{"compound": "In2Si2O7", "space_group": "C2/m", "method": "r2SCAN+rVV10", "ΔHf [eV/atom]": -2.56}
{"compound": "lithium mercury tin telluride (Li2HgSnTe4)", "space_group": "I-4", "system": "temperature: 300, doping: 20", "method": "scattering in proportion to the density of states in r2SCAN with spin-orbit coupling", "Seebeck coefficient at 300 K and an electron concentration of 10²⁰ cm⁻³ with a scattering rate proportional to the density of states [μV K⁻¹]": -62, "S (p = 10²⁰ cm⁻³, T = 300 K, τ⁻¹ ∝ DOS) [μV K⁻¹]": 78}
{"compound": "lead magnesium selenide (PbMgSe2)", "space_group": "P3m1", "method": "rev-vdW-DF2", "net magnetization [Bohr magnetons per atom]": 0.00}
{"compound": "YNb3S6", "space_group": "Cm", "system": "temperature: 300", "method": "Boltzmann equation in PET-MAD, on a structure that the potential relaxed and DFT didn't", "average lattice thermal conductivity at 300 K from the Boltzmann transport equation with a machine-learned potential [W/(m K)]": 9.81, "largest eigenvalue of the κl tensor at 300 K (MLIP + BTE) [W/(m K)]": 12.84, "lowest principal lattice thermal conductivity (LTC) at 300 K from a phonon BTE calculation with a machine learning potential (MLP) [W/(m K)]": 5.04, "anisotropy factor κ_lat(max)/κ_lat(min) at T = 300 K from the BTE with MLIP force constants": 2.55, "κL,avg (300 K, isotopically pure, BTE, MLIP) [W/(m K)]": 9.87, "mean ratio of phonon linewidth to phonon frequency at 300 K from the Boltzmann equation with MLIP force constants [%]": 0.5}